| crystal | symmetry | theory | remark | heat of formation [eV atom⁻¹] |
|---|---|---|---|---|
| ZnAl₂Te₄ | I4̄ | PBEsol | - | -0.41 |
| ZrTeS₄ | P2/m | PET-MAD-S 1.6+D3(BJ) (machine-learned potential) | - | -0.95 |
| In₂GaP₃ | R3 | OFR2 | - | -0.33 |
| Au₃In₄ | Cmmm | TPSS | doubtful: it includes the strain energy of another functional's geometry | -0.09 |
| ordered Ta₀.₇₅Nb₀.₂₅S₂ | R3̄m | vdW-DF-cx | - | -1.35 |
| Cs₂Pd₃Se₄ | Fmmm | PBEsol | - | -0.75 |
| In₂Al₅As₄Sb₃ | R3m | LDA | - | -0.27 |
| LiAlSe2 | R-3m | PBEsol | - | -1.04 |
| AgCu₃ | Cmmm | PET-OMat-S (machine-learned potential) | - | 0.10 |
| Ba2AuTlO4 | P4/mmm | MACE-MPA-0 (machine-learned potential) | - | -1.65 |
| LaPtGe₂Sn | I4mm | rev-vdW-DF2 | - | -0.62 |
| BaSrZn₂Si₂ | P3̄m1 | PBEsol | - | -0.43 |
| La2Cu2Sn | Cmmm | GAM | doubtful: it includes the strain energy of another functional's geometry | -0.24 |
| Hf₂Ti₂CN₃ | P4mm | revTPSS | - | -1.65 |
| Au3TaSeTe3 | R3m | PBEsol | - | -0.21 |
| tetragonal zircon BiVO₄ | I4₁/amd | HSE06 | - | -2.02 |
| RbRaF₆ | Pm3̄ | r²SCAN | - | -2.09 |
| MgYZn₂Pb | I4̄m2 | PET-OMat-S (machine-learned potential) | - | -0.22 |
| Y₂Cu₃Si | R3̄m | PBEsol | - | -0.37 |
| GaAlNAs | P3m1 | AM05 | doubtful: it includes the strain energy of another functional's geometry | -0.31 |
| RbCdInF₆ | P312 | PBEsol | - | -2.49 |
| Mg₄CdZnO₆ | C2/m | r²SCAN | - | -2.40 |
| Y₆InGa₂P₃ | C2/m | LDA | doubtful: it includes the strain energy of another functional's geometry | -1.07 |
| InGaP₂O₈ | C2 | BEEF-vdW | - | -2.07 |
| CaBeZn₂S₄ | P3m1 | PET-OMat-S (machine-learned potential) | - | -1.01 |
| Ga₂BiSbO₈ | Cmmm | r²SCAN | - | -1.57 |
| ZrZnAg2 | I-4m2 | r2SCAN+SOC | - | -0.10 |
| Y₄RuCo | I422 | PET-OMat-S (machine-learned potential) | - | -0.22 |
| LiCa4P3N6 | Im-3m | PBEsol | - | -0.53 |
| Ta₄ZrNbC₂N₄ | Cm | HSE06 | - | -0.99 |
| Ca₂PdAuP₂ | P6̄m2 | MACE-MPA-0 (machine-learned potential) | - | -0.96 |
| ordered Hg₀.₂Mg₀.₈S | I4̄m2 | SCAN+rVV10 | - | -1.39 |